DFT results

AsS2 (C2/m) was studied in optPBE-vdW, where its effective mass of electrons equals 0.59 mₑ.